First-principles data

According to LAK ΔSCF on r²SCAN geometries, an O atom (neighbours Ga at 1.80 Å (which has 4 O), Zn at 2.06 Å (4 O), In at 2.17 Å (6 O)) in low-density amorphous InGaZnO4 (5.53 g/cm³) (defect-free, melt-quenched sample 1) (remark: not checked against measurements; a learned potential made the glass) has a core-level O 1s binding-energy shift (relative to its element's mean in the defect-free film) of 0.01 eV. According to PBEsol ΔSCF on r²SCAN geometries, the Ga-N pair (Ga_i–N_O) in monoclinic Ga2O3 (charge +2, on the Ga site with 4 O at 1.84 to 1.87 Å and the O site with 3 Ga at 1.84 to 1.94 Å, atom: O with 4 Ga at 1.89 to 2.07 Å, 2.0 Å from the defect) (remark: such values missed their lab check) has a core-level O 1s binding-energy shift (relative to the same site in the perfect crystal) of 1.20 eV and a core-level O 1s binding-energy shift (relative to the mean over O's sites in the perfect crystal) of 0.98 eV. According to r²SCAN ΔSCF on r²SCAN+rVV10 geometries, an O atom (in O4Ru; bonded to Ru, and to Si and Ti of the surface; one of 4 alike) of reacted RuO4 (split into O3Ru (on Si and Ti) and O (on Si and Ti)) on TiSi2(001) (Strukturbericht C54, clean surface) (θ = 0.64 nm⁻²) (remark: not checked against measurements; the thin slab distorts; the surface is metastable, as it has a lower form; other products may be lower) has a core-level O 1s binding-energy shift (relative to O bonded to Ru in gaseous RuO4, after adding the adsorbate-free surface's work function) of -5.09 eV, an initial-state part of the O 1s shift (relative to O bonded to Ru in gaseous RuO4, after adding the adsorbate-free surface's work function) of -2.56 eV and a final-state (screening) part of the O 1s shift (relative to O bonded to Ru in gaseous RuO4, after adding the adsorbate-free surface's work function) of -2.53 eV. At the HSE06 ΔSCF on r²SCAN geometries level, an O atom (neighbours In at 2.11 Å (which has 5 O), In at 2.19 Å (6 O), In at 2.24 Å (5 O), In at 2.33 Å (6 O)) in amorphous indium gallium zinc oxide with an atomic ratio of In:Ga:Zn = 10:1:1 (defect-free, melt-quenched sample 1) (remark: not checked against measurements; a learned potential made the glass) shows a core-level O 1s binding-energy shift (relative to its element's mean in the defect-free film) of 0.02 eV. According to HSE06 ΔSCF on r²SCAN geometries, an O atom (neighbours Ga at 1.85 Å (which has 4 O), Zn at 1.90 Å (4 O), Ga at 2.09 Å (5 O); 3.48 Å from the defect) at an O vacancy (charge +2; the missing O was bonded to 3 Ga; nearest metals Ga at 1.7 Å, Ga at 1.9 Å, Zn at 3.1 Å, Zn at 3.3 Å and Ga at 3.4 Å) in amorphous indium gallium zinc oxide with an atomic ratio of In:Ga:Zn = 1:3:2 (remark: not checked against measurements; a learned potential made the glass; includes a lasting rearrangement of the glass; without the cell's charged background, about 0.2 eV higher per unit of positive charge) has a core-level O 1s binding-energy shift (relative to its element's mean in the defect-free film) of -0.57 eV. At the HSE06 ΔSCF on r²SCAN geometries level, an O atom (of a hydroxyl; neighbours Zn at 2.00 Å (which has 5 O), In at 2.18 Å (6 O), In at 2.25 Å (6 O); H at 1.007 Å; 1.01 Å from the defect) at interstitial H (charge +1; as a hydroxyl; nearest metals Ga at 2.4 Å, In at 2.5 Å, Zn at 2.6 Å, In at 2.6 Å and Zn at 3.0 Å) in amorphous indium gallium zinc oxide with an atomic ratio of In:Ga:Zn = 2:1:1 (remark: a learned potential made the glass; without the cell's charged background, about 0.2 eV higher per unit of positive charge) shows a core-level O 1s binding-energy shift (relative to its element's mean in the defect-free film) of 1.43 eV. According to r²SCAN ΔSCF on r²SCAN+rVV10 geometries, an O atom (in C5H10O2; bonded to C, and to Si of the surface) of reacted tBuCOOH (turned into C6H13O2 (with CH3 from the slab, on Si)) on α-cristobalite SiO2(101) surface with 2.4 OSi(CH3)3 and 2.4 OH groups per nm² (θ = 0.61 nm⁻²) (remark: not checked against measurements; one of several forms of this termination; other products may be lower) has a core-level O 1s binding-energy shift (relative to O bonded to C in gaseous tBuCOOH) of -0.85 eV, an initial-state part of the O 1s shift (relative to O bonded to C in gaseous tBuCOOH) of 0.28 eV and a final-state (screening) part of the O 1s shift (relative to O bonded to C in gaseous tBuCOOH) of -1.13 eV. According to HSE06 ΔSCF on r²SCAN geometries, the O-Mg pair (O_N–Mg_Ga) in Ga1 N1 (charge 0, atom: O with 3 Ga at 1.99 to 2.00 Å and 1 Mg at 2.05 Å, part of the defect) (remark: such values missed their lab check) has a core-level O 1s binding-energy shift (relative to O on N's site at charge +1) of -0.59 eV. At the HSE06 ΔSCF level, an O atom (bonded to 2 Si at 1.63 to 1.64 Å with an angle of 134°; 4.0 Å from the defect's centre; 2.5 Å into the amorphous SiO2 from the interface) at an O vacancy (charge 0; 5.6 Å into the amorphous SiO2 from the interface) in a stack of SiO2 on Si0.75Ge0.25(001) strained to Si (remark: atoms' shifts narrowly missed their lab check; one small model of the interface; the alloy is an ordered stand-in) shows a core-level O 1s binding-energy shift (relative to the mean line inside the amorphous SiO2 without the defect) of -0.06 eV. According to r²SCAN ΔSCF on HSE06 geometries, an O atom (bonded to 2 Ga at 1.85 to 1.86 Å and 1 Hf at 2.12 Å; 0.1 Å into the GaAs from the interface) in a stack of HfO2/GaAs(001) stack (Ga-terminated substrate) (remark: atoms' shifts narrowly missed their lab check; one small model of the interface; includes this model's interface dipole) has a core-level O 1s binding-energy shift (relative to the mean line inside the amorphous HfO2) of -0.16 eV. At the PBEsol ΔSCF on r²SCAN+rVV10 geometries level, an O atom (in MoO2; bonded to Mo) of the adsorbed product of the step MoO2Cl* → MoO2* + Cl* (earlier: MoO2Cl2 dissociates at its bond to Cl) on bare Cu(111) (coverage 1.14 per nm²) (remark: not checked against measurements; the product may have lower forms) shows a core-level O 1s binding-energy shift (relative to O bonded to Mo in gaseous MoO2Cl2, after adding the adsorbate-free surface's work function) of -4.16 eV. According to r²SCAN ΔSCF, an O atom (neighbours Ga at 1.87 Å (which has 4 O), Zn at 2.12 Å (4 O), Zn at 2.12 Å (4 O), In at 2.39 Å (6 O); 3.96 Å from the defect) at an O vacancy holding one H (charge +1; as H on metal; the missing O was bonded to 2 In and 2 Zn; nearest metals In at 1.9 Å, Zn at 2.5 Å, In at 2.6 Å, Zn at 3.0 Å and Zn at 3.4 Å) in amorphous indium gallium zinc oxide with an atomic ratio of In:Ga:Zn = 1:1:2 (remark: not checked against measurements; a learned potential made the glass; without the cell's charged background, about 0.2 eV higher per unit of positive charge) has a core-level O 1s binding-energy shift (relative to its element's mean in the defect-free film) of 0.03 eV. At the LAK ΔSCF on r²SCAN geometries level, an O atom (of a hydroxyl; neighbours Zn at 2.03 Å (which has 5 O), In at 2.10 Å (5 O), Zn at 2.32 Å (6 O); H at 0.990 Å; 0.99 Å from the defect) at an O vacancy holding two H (charge +2; as one H on metal and a hydroxyl; the missing O was bonded to 3 In and 1 Ga; nearest metals Ga at 1.8 Å, In at 2.3 Å, In at 2.5 Å, In at 2.5 Å and Ga at 3.6 Å) in amorphous indium gallium zinc oxide with an atomic ratio of In:Ga:Zn = 2:1:2 (remark: a learned potential made the glass; without the cell's charged background, about 0.2 eV higher per unit of positive charge) shows a core-level O 1s binding-energy shift (relative to its element's mean in the defect-free film) of 1.56 eV. According to HSE06 ΔSCF on r²SCAN geometries, an O atom (neighbours Ga at 1.92 Å (which has 6 O), Zn at 1.95 Å (4 O), In at 2.04 Å (6 O); 3.36 Å from the defect) at an O vacancy holding two H (charge 0; as two H on metals; the missing O was bonded to 3 In and 1 Zn; nearest metals In at 2.1 Å, In at 2.1 Å, In at 2.1 Å, In at 3.3 Å and In at 3.8 Å) in amorphous indium gallium zinc oxide with an atomic ratio of In:Ga:Zn = 4:1:1 (remark: not checked against measurements; a learned potential made the glass; includes a lasting rearrangement of the glass) has a core-level O 1s binding-energy shift (relative to its element's mean in the defect-free film) of -0.21 eV. At the r²SCAN ΔSCF level, Sn on Mg's site in MgO (Fm-3m) (charge +2, atom: O with 1 Sn at 2.07 Å and 5 Mg at 2.16 to 2.19 Å, 2.1 Å from the defect) (remark: such values missed their lab check) shows a core-level O 1s binding-energy shift (relative to the perfect crystal) of 1.64 eV, an initial-state part of the O 1s shift (relative to the perfect crystal) of 1.96 eV and a final-state (screening) part of the O 1s shift (relative to the perfect crystal) of -0.32 eV. According to r²SCAN ΔSCF on HSE06 geometries, an O atom (bonded to 1 H at 0.97 Å, 1 Ga at 2.04 Å and 1 Hf at 2.27 Å; bonded to the added H; 0.4 Å into the amorphous InGaZnO4 from the interface) at interstitial H (charge +1; 0.5 Å into the amorphous HfO2 from the interface) in a stack of HfO2 on InGaZnO4 (both amorphous) (remark: atoms' shifts narrowly missed their lab check; one small model of the interface) has a core-level O 1s binding-energy shift (relative to the mean line inside the amorphous InGaZnO4 without the defect) of 1.85 eV.